DFT results

## HfNiGe(101̄0) surface (#186), 7.0 Å slab
SevenNet-0 (machine-learned potential) results
surface energy: 1.84 J/m2

## BeCd₂ZnS₄(112̄0) surface (#160), 5.8 Å slab
HSE06 results
surface energy: 0.33 J/m2

## Sc₃RhGa₂(110) surface (#123), 7.0 Å slab
HSE06 results
remark: doubtful: it includes the strain energy of another functional's geometry
surface energy: 1.42 J/m2

## TaNb2Mo5 (I4/mmm), (100) surface, 6.7 Å film
LDA results
remark: doubtful: it includes the strain energy of another functional's geometry
surface energy: 3.33 J/m2

## CoNiCu₆(112̄0) surface (#160), 3.7 Å slab
PET-OMat-S (machine-learned potential) results
surface energy: 1.90 J/m2

## TbHg(110) surface (#221), 5.2 Å slab
r2SCAN results
surface energy: 0.67 J/m2

## Sc₄InBiN₂(112̄0) surface (#187), 8.2 Å slab
BEEF-vdW results
remark: doubtful: it includes the strain energy of another functional's geometry
surface energy: 1.17 J/m2

## VWAsP(010) surface (#31), 17.1 Å slab
SevenNet-0 (machine-learned potential) results
surface energy: 1.56 J/m2

## Ta₂CoSi₂(100) surface (#12), 16.8 Å slab
PBEsol results
surface energy: 2.81 J/m2

## Y₄Ga₂O(100) surface (#139), 6.7 Å slab
BEEF-vdW results
remark: doubtful: it includes the strain energy of another functional's geometry
surface energy: 1.07 J/m2

## MoAl(110) surface (#227), 6.5 Å slab
HSE06 results
remark: doubtful: it includes the strain energy of another functional's geometry
surface energy: 2.31 J/m2

## CdHg₂Zn₂Te₅(100) surface (#119), 4.5 Å slab
LDA results
remark: doubtful: it includes the strain energy of another functional's geometry
surface energy: 0.38 J/m2